Simulation summary

| Formula | Space group | Case | Functional | Remark | Strain-induced change in total energy [meV/atom] | Uniaxial stress σ (positive in tension) [GPa] |
|---|---|---|---|---|---|---|
| elemental silicon | C2/m | uniaxial [100] strain of +2.4% | PBEsol | - | 4.266 | 2.806 |
| PdNi3Si4 | Pm | -1% uniaxial strain along [001] | GFN1-xTB (tight binding) | doubtful: it relaxed to a cell whose proportions differ from the given one's by over 8% | 0.278 | -0.752 |